According to DFT-r2SCAN, an O atom (bonded to 1 In, 2 Ga and 1 Zn at 1.85 to 2.34 Å) in a-InGaZnO₄ (low density, 5.24 g/cc) (defect-free, melt-quenched sample 3) (remark: such values missed their lab check; a learned potential made the glass) has a nuclear quadrupole coupling constant C_Q of ¹⁷O of 3.38 MHz and an asymmetry parameter η of the electric field gradient tensor of 0.61.